Simulation summary

Formula	Symmetry	Case	Functional	Remark	Theoretical minimum direct band gap [eV]	experiment
Sr3AsSb	Pm-3m	-	PBEsol+D3(BJ)	-	0.209	-
AlGaCu2O4	P-3m1	-	HSE	-	4.078	-
Al3In2As2Sb3	Cm	-	GGA-PBEsol	-	0.413	-
Rb12IClBr10	C2/m	at p = 3 GPa	GGA-PBEsol	-	4.214	-
silicon(IV) selenide	-	nanosheet	HSEsol	-	1.765	-
PbSnSe2	Pmm2	-	LAK	doubtful: it relaxed to a cell whose proportions differ from the given one's by over 8%	0.441	-
CuPt-ordered GaAlAs2	R3m	at 0.5 GPa	DFT-LDA	-	0.512	-
rhombohedral barium metatitanate	-	-	DFT-LDA	-	2.323	BaTiO3 (tetragonal, P4mm): smallest direct gap = 3.05 eV (single crystal, 298 K, from k^2 extrapolation, optical absorption edge)
AlB3P4	P-43m	uniaxial strain ε = +0.5% along [111]	GFN1-xTB (tight binding)	-	0.488	-
TiSiC2	R3m	-	GGA-PBEsol	-	1.356	-
Ti3N2O3	Cm	ε_biax = +0.5% in the (010) plane	GGA-PBEsol	-	1.669	-
Sc2Ge2Te5	P-3m1	-	rev-vdW-DF2	-	0.762	-
CuLuSrS3	Cmcm	ε_biax = +3% in the (001) plane	GGA-PBEsol	-	1.444	-
YSc2Al3N6	C2/m	-	GGA-PBEsol	-	0.596	-
SnGeC14	P-4m2	ε_biax = -1% in the (001) plane	HSE	-	2.772	-
sulvanite-type Cu3TaS4	P-43m	-	GGA-PBEsol	-	2.293	-
PbHf2Sr3O9	P-3m1	-	r²SCAN	-	3.978	-
HfSSe	P2_1/m	uniaxial strain ε = -0.8% along [001]	HSE	-	1.426	-
ZnPbSSe	P3m1	-	PBE+U	-	1.617	-
ZrTiBa2O6	P4/mmm	at p = 6 GPa	HSE03	-	3.184	-
ZrHf3O8	C2/m	ε_biax = -1% in the (001) plane	GGA-PBE	-	3.970	-
WSTe	R3m	ε_biax = +0.5% in the (0001) plane	r2SCAN+rVV10	-	1.565	-
Sc4YLa3O12	Im-3m	-	DFT-LDA	-	2.591	-
Zn2STe	P3m1	at 0.5 GPa	GGA-PBE	-	0.254	-